formula	space group	method	result
monoclinic Tl₂NiIrO₆	C2/m	r²SCAN+U	shortest Ir–O distance 1.97 Å; shortest Ni–O distance 2.04 Å; shortest Tl–O distance 2.18 Å
monoclinic Cd₃SnS₂F₆	C2/m	r2SCAN	shortest Sn–F distance 1.97 Å; shortest Cd–S distance 2.43 Å